InGaZnO4 [P2/m], Si on Ga's site next to interstitial O, Ga and Zn ordered in rows, charge +1, C1 but nearly Cs symmetry, local vibrational mode: the 2nd highest of 4, mainly a stretch of O-Si / DFT (r2SCAN) / fraction of the mode's kinetic energy localized on the defect's Si atom 0.40 / proportion of the vibrational mode's kinetic energy carried by an O neighbour 1.69 Å away from the Si of the defect (greater share of 2 such neighbours) 0.37 / fractional contribution to the mode's kinetic energy from the smaller contributor of 2 oxygen atoms 1.69 Å from the defect's silicon 0.10 / fraction of the mode's kinetic energy on one O atom 1.71 Å from the defect Si atom 0.04
bixbyite In2O3, nitrogen-fluorine pair (N_O–F_i), charge -1, spin 1/2, about C1 symmetry, nucleus: O with 4 In at 2.17 to 2.21 Å, 2.8 Å from the atom with the most spin / hybrid DFT (HSE06) (remark: a lower, rearranged state exists) / net p-electron spin within the atom's projector augmented-wave sphere 0.031 electrons
isolated Al adatom on H-passivated Si(111) with one H per top-layer Si atom / DFT (PBEsol) (remark: the same calculation in r2SCAN+rVV10 missed its lab check on barriers; the adatom is only metastable, as it can react with the surface) / lowest-barrier direction's hop activation energy 0.134 eV
tetragonal P42/nmc Hf0.5Zr0.5O2 with Si substituting 6.25% of the cations, in-plane cell vectors of the polar phase's (111) plane scaled by +2% biaxial strain, own orientation of lowest energy, one special quasi-random Hf15Zr15Si2O64 cell / DFT (LDA) (remark: not checked against measurements; the tetragonal cell is distorted, and is tetragonal only on average) / average high-frequency dielectric constant ε∞ 5.19